Computed values

## gaseous ZrCl3(NiPr2)⁻, doublet, anion of: trichloro(diisopropylamido)zirconium
ωB97X-D3(BJ) results
distance from the Zr centre to the nearest ligand Cl atom: 2.450 angstrom
max. central atom-ligand distance d(Zr-Cl): 2.466 angstrom
Zr–N distance: 2.030 angstrom
smallest ∠(Cl–Zr–Cl): 101 degrees
largest ∠Cl–Zr–Cl: 133 degrees
min ∠Cl-Zr-N: 100 degrees